Computed values

When TiGeSiO6 (P2) (-1% uniaxial strain along [010]) is calculated with DFT-r2SCAN (remark: doubtful), the harmonic mean of the directional hole effective masses is 2.659 m0.